First-principles data

1. Mg2GeSiO6 (R3), neutral silicon antisite on the germanium site, 40-atom supercell: HSE06@PBE calculated width of the largest electronic gap close to E_F 6.284 eV, calculated energy of the lowest unoccupied state relative to the highest occupied state 6.284 eV